Formula  Symmetry  System  Theory  Result
IrSn  P-3m1  substitutional Lu impurity at the Sn site (Lu_Sn), 1 in every 18 substituted  DFT (r2SCAN)  density of states within about 0.4 eV of the Fermi energy 0.397 states/eV per atom
Sr4CaAl9  R-3m  substitutional Ga impurity at the Al site (Ga_Al) (site 1 of 3), 3.7% Ga doping  DFT (r2SCAN)  density of states within about 0.4 eV of the Fermi energy 0.412 states/eV per atom
LaNi2O4  I4_1/a  -  DFT (PBEsol)  density of states within about 0.4 eV of the Fermi energy 0.611 states/eV per atom; spin polarization around the Fermi energy -50.62 %; largest local magnetic moment (spin contribution) 0.399 μ_B
SnGe11  Pm  -  optPBE-vdW  density of states within about 0.4 eV of the Fermi energy 0.064 states/eV per atom
Ca2Ni6GeC  R-3m  -  DFT (PBEsol)  density of states within about 0.4 eV of the Fermi energy 0.507 states/eV per atom
LaIr3Pt2  P6/mmm  -  DFT (r2SCAN)  density of states within about 0.4 eV of the Fermi energy 0.767 states/eV per atom
IrRhIn2  Fm-3m  substitutional Co impurity at the Ir site (Co_Ir), 1 in every 8 substituted  DFT (r2SCAN)  density of states within about 0.4 eV of the Fermi energy 0.433 states/eV per atom; spin polarization around the Fermi energy 7.16 %; largest local magnetic moment (spin contribution) 1.550 μ_B
SrFeRhAs2  I-4m2  -  r2SCAN+rVV10+SOC  density of states within about 0.4 eV of the Fermi energy 0.461 states/eV per atom